DFT results

AlBP2 [P3m1, trigonal] by PET-OMAD-S (machine-learned potential) → ΔHf -0.2 eV atom⁻¹